Computed values

Nb4Se3S (space group P-6m2), at 10 GPa; revTPSS (remark: doubtful: the average over energy may be far from the value at the Fermi level itself, and can even change the other way); DOS within ~0.2 eV of EF 0.501 states/eV per atom